First-principles data

## lead zirconate (PbZrO3) (P2_1/c), neutral O monovacancy (V_O) (next to 3 Zr), 40-atom supercell, elemental reference states
HSE06 results
E_f: 6.1 eV

## ferric arsenate (FeAsO4) (Pmn2_1), (100) facet, d_slab = 5.8 Å
PBEsol+U results
remark: not the ground state; doubtful: it includes the strain energy of another functional's geometry
surface energy per unit area: 0.7 J m⁻²

## InSbSe2 (R-3m), (11-20) facet, d_slab = 10.4 Å
PET-OMAD-S (machine-learned potential) results
surface energy per unit area: 0.4 J m⁻²

## CoFe2Ge (F-43m), substitutional Ga impurity at the Co site (Ga_Co), 1 out of 8
r2SCAN results
remark: doubtful: it includes the strain energy of another functional's geometry
substitution energy E_sub: 1.2 eV

## NiWSi (Pnma), (001) facet, d_slab = 10.4 Å
HSE06 results
D(E) averaged from about 0.2 eV below to about 0.2 eV above E_F: 0.421 states/eV per atom

## BiCsN (C2/m), substitutional As impurity at the N site (As_N), 1 out of 8
PBEsol results
D(E) averaged from about 0.4 eV below to about 0.4 eV above E_F: 0.542 states/eV per atom

## SnPb2S2Te (P-3m1), neutral Sn-on-Pb antisite (Sn_Pb), supercell size: 24 atoms
HSE06 results
average displacement of first-nearest-neighbor atoms away from the defect site: -0.104 Å
largest displacement magnitude among host-lattice atoms: 0.251 Å

## zircon gadolinium vanadate, substitutional Ir impurity at the vanadium site (Ir_V), 1 out of 6
HSE06 results
calculated E_LUMO − E_HOMO: 2.026 eV
total magnetization of the cell: 42 Bohr magnetons
maximum spin magnetic moment on a single atom: 6.944 Bohr magnetons